We ran r²SCAN on Sr₂AuIn₃ (space group Cm) and found that its ΔE_f is -0.66 eV atom⁻¹.
When Co3Sn2S2 (space group R-3m) is calculated with r²SCAN, the ΔE_f is -0.29 eV atom⁻¹.
When Ag₂ICl₂ (space group Immm) is calculated with r²SCAN, the ΔE_f is -0.49 eV atom⁻¹.
When UZrIr₆ (space group P4/mmm) is calculated with r²SCAN, the ΔE_f is -0.78 eV atom⁻¹.
When ZnSnF₄ (space group P1̄) is calculated with r2SCAN+rVV10, the ΔE_f is -2.52 eV atom⁻¹.
We ran r²SCAN on La₂ZnIrO₆ (space group P2₁/c) and found that its ΔE_f is -2.48 eV atom⁻¹.
When Y₂W₂O₇ (space group R3m) is calculated with r²SCAN, the ΔE_f is -2.84 eV atom⁻¹.
When Y₃SiN (space group P4/mbm) is calculated with GGA-PBEsol, the ΔE_f is -1.08 eV atom⁻¹.
When Sr₄RhO₆ (space group R3̄c) is calculated with r²SCAN, the ΔE_f is -2.52 eV atom⁻¹.
When La₂MoN₃ (space group Immm) is calculated with r²SCAN, the ΔE_f is -1.27 eV atom⁻¹.
When ThCo₂Ni₃ (space group Cmmm) is calculated with r²SCAN, the ΔE_f is -0.24 eV atom⁻¹.
When ilmenite-type CuVO₃ (space group R3̄) is calculated with r²SCAN, the ΔE_f is -1.92 eV atom⁻¹.
We ran HSE06+D3 on sodium antimony disulfide (NaSbS₂) (space group C2/m) and found that its ΔE_f is -0.78 eV atom⁻¹.
We ran r2SCAN+rVV10 on AgCd₃Cl₈ (space group C2/m) and found that its ΔE_f is -1.19 eV atom⁻¹.
When PbPdF4 (space group I4/mcm) is calculated with PBE0, the ΔE_f is -1.95 eV atom⁻¹.
We ran r2SCAN+rVV10 on In5SnAs3Te (space group P1) and found that its ΔE_f is -0.28 eV atom⁻¹.
When Bi2AsSe (space group R-3m) is calculated with r2SCAN+rVV10, the ΔE_f is -0.11 eV atom⁻¹.
When ordered Mg₀.₈Cd₀.₂Te (space group I4̄) is calculated with HSE06, the ΔE_f is -0.95 eV atom⁻¹.
We ran r2SCAN+U on Sr₂GdMoO₆ (space group P2₁/c) and found that its ΔE_f is -3.03 eV atom⁻¹.
We ran r2SCAN+U on Fe₃O₂(O₂)₃ (space group R3̄) and found that its ΔE_f is -0.91 eV atom⁻¹.
We ran r²SCAN on Cd₂ZnSe₂S (space group Imm2) and found that its ΔE_f is -0.80 eV atom⁻¹.
When CaPtSb (space group Pnma) is calculated with r²SCAN, the ΔE_f is -1.09 eV atom⁻¹.
We ran r²SCAN on LaInS₃ (space group Pnma) and found that its ΔE_f is -1.63 eV atom⁻¹.
When CrTaO4 (space group P2/c) is calculated with r2SCAN+U, the ΔE_f is -2.88 eV atom⁻¹.
When LiCoN (space group Pnma) is calculated with r²SCAN, the ΔE_f is -0.26 eV atom⁻¹.
We ran r2SCAN+rVV10 on rock-salt neodymium antimonide and found that its ΔE_f is -1.45 eV atom⁻¹. In the lab, it shows a formation enthalpy of -58.8 kcal/mol (NaCl type).
We ran r²SCAN on Y3Bi2Se (space group P-3m1) and found that its ΔE_f is -1.40 eV atom⁻¹.
When sodium hexabromorhenate (Na₂ReBr₆) (space group P2₁/c) is calculated with r2SCAN+rVV10, the ΔE_f is -1.06 eV atom⁻¹.
When Sc2AsSe (space group R-3m) is calculated with r²SCAN, the ΔE_f is -1.76 eV atom⁻¹.
We ran r2SCAN+rVV10 on ordered MgTe₀.₇₅Se₀.₂₅ (space group P4̄3m) and found that its ΔE_f is -1.12 eV atom⁻¹.
When DyYO₃ (space group C2) is calculated with r²SCAN, the ΔE_f is -3.89 eV atom⁻¹.
We ran HSE06 on In₃AsP₂ (space group Cc) and found that its ΔE_f is -0.34 eV atom⁻¹.